When the etch step (*O)2Si(OH)2 + SF4(g) → (*O)2SiF(OH) + SF3(OH)(g) (SF4 replacing OH) on α-quartz SiO2(0001) with 9.7 geminal silanols per nm² (1.44 nm² cell) is calculated with r2SCAN+rVV10, the change in zero-point energy from the adsorbed state to the transition state is 0.02 eV, the zero-point energy correction to the transition-state energy, relative to the separated reactants is 0.03 eV, the change in zero-point energy on adsorption, before reaction is 0.01 eV and the difference in zero-point vibrational energy between the separated products and the separated reactants is 0.01 eV.
We ran r²SCAN on a Zn atom (neighbours O at 1.91, 1.93 and 2.09 Å; H at 1.72 Å; nearest metal In at 3.16 Å; 1.72 Å from the defect) at an O vacancy holding one H (charge +1; as H on metal; the missing O was bonded to 2 In and 1 Zn; nearest metals Zn at 1.9 Å, In at 2.1 Å, In at 2.3 Å, Ga at 3.2 Å and Ga at 3.3 Å) in amorphous InGaZnO4 (cooled at 270 K/ps) (remark: such values missed their lab check; a learned potential made the glass) and found that its ⁶⁷Zn C_Q is 17.3 MHz and its quadrupole asymmetry parameter η is 0.62.